Computed values

Task: estimate the r2SCAN ΔSCF on r2SCAN+rVV10 geometries result for a C atom (in C7H11HfN; bonded to 3 H and N; one of 2 alike) of the adsorbed product of the step O-Hf(C5H5)(NMe2)2* + H → O-Hf(C5H5)(NMe2)* + HNMe2 (earlier: HfCp(NMe2)3 binds at O-H and loses NMe2 as HNMe2) on α-cristobalite SiO2(101) with 4.9 single silanols per nm² (coverage 0.61 per nm²) (remark: its lab check passed, but had no case like this; the product may have lower forms).
Answer: C 1s binding energy (referenced to the vacuum level of the adsorbate-free surface, calibrated to one measured line) 290.43 eV

Q: What does PBEsol + Landauer transport give for the hcp Ru (21-32) twin boundary (remark: the same calculation in r2SCAN missed its lab check)?
A: The resistance-area product is 0.753 fΩ m², the mean electron reflection probability is 54.5 % and the Landauer–Büttiker conductance per unit area is 0.7239 ×10¹⁵ S/m².

Q: What does DFT-r2SCAN give for substitutional Sb on the Ga site (Sb_Ga) in beta-gallia (space group C2/m) (charge 0, on the Ga site with 6 O at 1.94 to 2.07 Å, atom: O with 2 Ga at 1.82 Å and 1 Sb at 2.15 Å, 2.1 Å from the defect)?
A: The ground-state partial charge on oxygen from Bader analysis is -1.32 e and the change in O Bader charge relative to the perfect crystal is -0.02 e.

Task: estimate the PBE0-D3(BJ)//ωB97X-D3(BJ) result for gaseous Ru(CNMe)⁻ (doublet, anion of: (methyl isocyanide)ruthenium).
Answer: relative electronic energy of the quartet state (doublet = 0) 0.45 eV

Q: What does DFT-r2SCAN give for an O atom (bonded to 3 In and 1 Ga at 2.01 to 2.27 Å) in amorphous In-Ga-Zn oxide (In:Ga:Zn = 3:1:1) (defect-free, quenched sample 3) (remark: such values missed their lab check; a learned potential made the glass)?
A: The ¹⁷O quadrupolar coupling constant C_Q is 2.82 MHz and the EFG asymmetry parameter η is 0.38.

Q: What does DFT-r2SCAN give for diffusion of the interstitial N in bulk L12 Al3Sc (remark: not checked against measurements)?
A: The migration energy (Em) is 1.06 eV.

Task: estimate the DFT-PBEsol result for m-phase ZrO2 (P21/c) containing scandium at 9.38% and vanadium at 9.38% of all cations (zero external stress, random alloy modelled by one Zr26Sc3V3O64 SQS).
Answer: εr^S (static, mean) 24.0, smallest principal value of εr^S (static) 18.4, middle principal static relative permittivity at fixed strain 25.2 and largest principal static εr at constant strain 28.4

Task: estimate the r2SCAN on HSE06 geometries result for a H interstitial defect paired with substitutional C on the Si site (H_i–C_Si) in beta-trisilicon tetranitride (charge 0, spin 1/2, about Cs symmetry, nucleus: Si with 4 N at 1.72 to 1.77 Å, 2.79 Å from the atom with the most spin, mean of 2 alike) (remark: this charge is never the stable one).
Answer: Voronoi spin population of the atom 0.012 electrons

Task: estimate the DFT-r2SCAN result for an In atom (bonded to 6 O; 3.24 Å from the defect) at interstitial H (charge -1; as a hydroxyl; nearest metals In at 2.4 Å, Zn at 2.5 Å, Ga at 2.6 Å, Zn at 2.9 Å and In at 3.0 Å) in InGaZnO4 (amorphous) (remark: not checked against measurements; a learned potential made the glass; the structure isn't a minimum in HSE06; it may ionize in a larger cell; metals trap two of the electrons, and in HSE06 such forms are almost never as stable as charge +1; without the cell's charged background, about 0.2 eV higher per unit of positive charge; with the core hole its sign may differ).
Answer: initial-state indium 1s core-electron binding energy minus its mean value in the film without defects -0.25 eV and In 1s binding energy shift without final-state effects, relative to the same atom in the absence of the defect 0.06 eV

Q: What does RPBE on r2SCAN+rVV10 geometries give for one Li atom on free-standing graphene with a divacancy rebuilt as three pentagons and three heptagons (remark: not checked against measurements)?
A: The penetration barrier through the sheet from the landing site is 2.95 eV.

Q: What does DLPNO-CCSD(T)/CBS//B3LYP-D4 plus ωB97M-V/SMD solvation give for Si-Cl bond breaking in SiCl3-Cl (etch species: HF2⁻, solvent: water) (3 added explicit waters, c(etchant) = 1 mol/L, along the associative path) (remark: this method missed its lab check)?
A: The ΔG(separated reactants → reactant complex) at 25 °C is 35.6 kJ mol⁻¹, the G(TS1) − G(separated reactants) for Si–F formation at 25 °C is 45.7 kJ mol⁻¹, the ΔG of the adduct intermediate with respect to the separate reactants at 25 °C is -20.5 kJ mol⁻¹, the Gibbs energy of the Si–Cl cleavage transition state (TS2) at 25 °C measured from the reactants at infinite separation is -9.8 kJ mol⁻¹ and the G_rel of the product complex (25 °C, reference: infinitely separated reactants) is -73.1 kJ mol⁻¹.

Task: estimate the r2SCAN+rVV10 on rev-vdW-DF2 geometries result for an ordered monolayer of the phosphonic acid C4H11O3P (R-PO(OH)2 → RPO3H* + ½ H2, R = butyl) on clean Ta(110) single-crystal surface (remark: not checked against measurements; a small difference, which magnifies errors; at one density or more, a proton has passed between the heads, so the equation gives their average form).
Answer: reaction energy ΔEr per molecule inserted into the monolayer (from 4.35 to 5.21 molecules/nm², negative if downhill) -2.3 eV